Calculated properties

* monoclinic Cs2LiNbSe4 (C2, #5): HSE06 with spin-orbit coupling overall share of the conduction edge's spins on one axis in HSE06 56 %, valley splitting of the valence edge in HSE06 8 meV, excess of the least direct gap over the band gap with spin-orbit coupling in HSE06 0.01 eV